Simulation summary

amorphous In-Ga oxide (In:Ga = 1:2), In atom (bonded to 6 O; 3.64 Å from the defect) at an O vacancy (charge 0; the missing O was bonded to 2 In and 1 Ga; nearest metals Ga at 1.6 Å, In at 1.9 Å, In at 2.4 Å, Ga at 3.0 Å and Ga at 3.4 Å) by r2SCAN (remark: such values missed their lab check, which had only other elements; a learned potential made the glass) -> QCC C_Q for In-115 138 MHz, η<sub>Q</sub> 0.55
the gas-phase ion-pair formation e⁻ + CoCl2Br → CoCl2⁺ + Br⁻ + e⁻ by B2GP-PLYP-D3(BJ)//ωB97X-D3(BJ) (remark: not checked against measurements) -> thermochemical threshold E<sub>th</sub>(0 K) 8.55 eV
TeOF<sub>4</sub>⁻(g) → TeOF<sub>3</sub>(g) + F⁻(g) by ωB97M-V//ωB97X-D3(BJ) (remark: not checked against measurements; unsure, as CCSD(T) disagrees) -> ΔE of dissociation at 0 K 3.52 eV
gaseous SiCl4(NHMe2), name: tetrachloro(dimethylamine)silicon by ωB97X-D3(BJ) -> Hirshfeld charge of the silicon atom 0.32 e, minimum Hirshfeld atomic charge q(Cl) -0.20 e, maximum Hirshfeld atomic charge q<sub>max</sub>(Cl) -0.12 e, Hirshfeld charge on the dimethylamine ligand 0.25 e
gaseous LiMe⁻, doublet, anion of: methyllithium by ωB97X-D3(BJ) (remark: more diffuse functions might bind the anion more) -> Hirshfeld charge of the lithium atom -0.36 e, Hirshfeld partial charge on the methyl (Me) ligand -0.63 e, Hirshfeld spin density on Li 0.96, Hirshfeld-partitioned spin population of the methyl fragment 0.04
gas-phase ion-pair formation e⁻ + TiF2(NMe2) → TiF(NMe2)⁺ + F⁻ + e⁻ by r²SCAN-D4//ωB97X-D3(BJ) (remark: not checked against measurements) -> thermochemical threshold E<sub>th</sub>(0 K) 9.88 eV
gas-phase reaction SbCl3(PH3) → SbCl3 + PH3 by PBE0-D3(BJ) (remark: a ligand is only loosely held) -> reactant Sb-P distance to the leaving group 3.310 Å, total Wiberg-Mayer bond order to the leaving ligand 0.14, net Bader charge on the leaving group in the reactant 0.06 e, bond snapping energy (electronic, unrelaxed fragments) 27 kJ/mol
TiN(001)–amorphous Al<sub>2</sub>O<sub>3</sub>–TiN(001) junction, model's 25 Ti atoms bonded to five N and one O in the electrode in a stack by PBEsol on r²SCAN geometries (remark: atoms' shifts narrowly missed their lab check; one small model of the interface; the stack has a lower, rebuilt form) -> mean initial-state Ti 2p CLS relative to the average BE in the electrode interior 0.06 eV, minimum initial-state Ti 2p core-level shift relative to the mean line inside the electrode -0.07 eV, maximum Ti 2p initial-state CLS with respect to the average line position in the electrode interior 0.25 eV
isolated neutral Be–Tl diatomic system, lowest electronic state found, relative to the separate atoms by scalar-relativistic PBE0 (remark: not checked against measurements; lacks spin-orbit coupling, which matters here) -> V(r = 2.2 Å) -0.308 eV, V(r = 2.4 Å) -0.584 eV
Si(110) covered with adsorbed H, band of the bend of SiH bonded to Ge and two Si (2 modes per cell) at the reacting site after the step H* + H* → H2(g) (at two bonded surface atoms (Si-H and Ge-H)), 1.3 nm² cell by PBEsol (remark: not checked against measurements; the product may have lower forms; rough, from few k-points) -> integrated IR absorption intensity per cell, summed over both in-plane polarisations 520 km/mol
(101) surface of anatase TiO<sub>2</sub>, initially clean, following adsorption of 1.7 HF nm⁻², reaction HF(g) → HF(surface, split or whole), 1.16 nm² cell by rev-vdW-DF2//r²SCAN+rVV10 (remark: not checked against measurements) -> mean differential reaction energy over the range from zero to this coverage -1.13 eV, mean ΔE<sub>rxn</sub> from 0.9 nm⁻² up to this coverage -1.22 eV
aqueous-phase Si–H bond scission by H2O with NH<sub>3</sub> assistance in the Si model cluster Si(SiH<sub>3</sub>)<sub>3</sub>-H, 3 further explicit waters, etchant at 1 mol/L, associative path by LC-ωPBE-D3(BJ)/SMD//B3LYP-D4 (remark: this method missed its lab check; the change with temperature is unreliable) -> common logarithm of the transition-state theory (TST) rate per bond per second in 1 molar etchant at 80 °C -4.3
gas-phase dissociative electron attachment e⁻ + AlH2Ph → AlH2⁻ + Ph by B2GP-PLYP-D3(BJ)//ωB97X-D3(BJ) (remark: not checked against measurements) -> thermochemical threshold E<sub>th</sub>(0 K) 3.09 eV
SiO<sub>2</sub> (amorphous, 4.1 surface OH per nm²), N atom (in C8H26N4Zr; bonded to 2 C and Zr; one of 2 alike) of reacted Zr(NMe2)4 (turned into C8H26N4Zr (with H2 from the slab, on O)), coverage 0.69 per nm² by r²SCAN ΔSCF on r²SCAN+rVV10 geometries (remark: its lab check passed, but had no case like this; one small patch, and a learned potential made the glass; the surface is metastable, as it has a lower form; other products may be lower) -> N 1s core ionization energy (relative to the vacuum level of the surface with no adsorbate, calibrated using one experimental peak) 403.32 eV
NF<sub>3</sub> on TiN(111) covered by a full layer of O at the positions the next N atoms would take, coverage 1.08 per nm², reacted: split into NF2 (on Ti) and F (on Ti), 1 F-N bond opened by vdW-DF2 (remark: not checked against measurements; an idealized termination; other products may be lower) -> E<sub>ads</sub> for reactive adsorption from the gas phase (negative if exothermic) -4.01 eV
splitting of chemisorbed CH<sub>3</sub>C(CH<sub>3</sub>)NCCH<sub>3</sub> into adsorbed CH<sub>3</sub>C(CH<sub>2</sub>)NCCH<sub>3</sub> and a hydrogen adatom on Si-terminated CoSi<sub>2</sub>(111) by r²SCAN+rVV10//rev-vdW-DF2 (remark: not checked against measurements) -> reaction energy relative to isolated adsorbed species, without coadsorbate interactions 0.03 eV
amorphous indium-zinc oxide (1:3 In:Zn), In atom (bonded to 5 O; 3.14 Å from the defect) at an O vacancy holding one H (charge +1; as H on metal; the missing O was bonded to 1 In and 3 Zn; nearest metals In at 1.9 Å, Zn at 2.0 Å, Zn at 2.0 Å, Zn at 2.3 Å and Zn at 3.4 Å) by HSE06 on r²SCAN geometries (remark: such values missed their lab check, which had only other elements; a learned potential made the glass; includes a lasting rearrangement of the glass) -> QCC C_Q for In-115 313 MHz
ZrN (space group Fm-3m), interstitial F, most stable site, F next to 4 Zr and 4 N, F taken from HF with release of H2 by RPBE on rescaled r²SCAN geometries (remark: not checked against measurements) -> heat of solution without zero-point correction 3.18 eV, solution energy including r2SCAN zero-point energy 3.17 eV
Au-rich antiphase boundary on (1 1 1) with displacement vector 1/2[1 0 0] in fluorite AuAl2 by LAK + Landauer transport (remark: the same calculation in r2SCAN missed its lab check on pure metals' clean boundaries) -> RA 0.994 fΩ m², mean electron reflection probability 42.9 %, Landauer conductance per unit area 0.4312 ×10¹⁵ S/m²
the gas-phase reaction Hf(CH3O)(MeCp)2(CH3) + cyclo[NHSiH2NHSiH2] → Hf(cyclo[NSiH2NHSiH2])(CH3O)(MeCp)2 + CH4, second reactant: a molecular model of a silazane ring of two Si; surface modeled: silicon nitride by r²SCAN-D4//ωB97X-D3(BJ) (remark: not checked against measurements; a structure keeps a stray imaginary mode) -> activation enthalpy at 298 K relative to the separated reactants on the singlet surface 51.8 kJ/mol
superlattice of alternating (111) layers of perovskite SrTiO<sub>3</sub> and CaTiO<sub>3</sub>, 1 and 3 cation planes in turn, stress-free, space group P21, pseudocubic axes a ≤ b ≤ c, single domain at 0 K and fixed strain by r²SCAN+rVV10 with PBEsol's Born charges and ε∞ (remark: this method missed its lab check; functionals disagree on how polar it is; the cell is polar, so this may be a frozen ferroelectric's response; omits the quantum motion that keeps real SrTiO3 non-polar) -> orientationally averaged static dielectric constant 329, out-of-plane static dielectric constant 385, total (electronic + ionic) dielectric constant along a 404, static permittivity ε<sub>b</sub> 292, total (ionic + electronic) dielectric constant in the c direction 292
wurtzite GaN doped with 16.7% Gd on the cation sites, (0001) film at -3% biaxial strain, one quasi-random Ga40Gd8N48 cell, single domain by r²SCAN+rVV10 (remark: this method missed its lab check) -> effective piezoelectric coefficient d<sub>33</sub>,f of a clamped film along the film normal 1.60 pm/V
gaseous C2H3Cl⁺, doublet, cation of: chloroethylene by ωB97X-D3(BJ) -> zero-point vibrational energy (ZPVE) 1.151 eV, ω<sub>min</sub> (harmonic) 394 cm-1, highest harmonic frequency 3283 cm-1
V_O with added S near the a-SiO<sub>2</sub>/a-InGaZnO<sub>4</sub> interface, 1.3 Å into the amorphous InGaZnO4 from interface 1 by TASK (remark: one site in one model; a metastable level in HSE06; the glass itself may hold the carrier; includes a wider rearrangement of the stack; the same calculation in HSE06 missed its lab check) -> trap energy E<sub>T</sub> − E<sub>V</sub> for the +3/+2 transition, with respect to the a-InGaZnO<sub>4</sub> valence band 0.26 eV, trap energy E<sub>T</sub> − E<sub>V</sub> for the +1/0 transition, with respect to the a-InGaZnO<sub>4</sub> valence band 0.12 eV